Simulation summary

crystal; space group; theory; remark; result
orthorhombic Nb4Ta4SiGe3; Amm2; DFT-HSE06; -; theoretical band-gap energy 0.00 eV
cubic Rb3SO4F; P-43m; vdW-DF3-opt2; without LO-TO splitting; highest phonon wavenumber at q = 0 (without LO–TO splitting) 1046 1/cm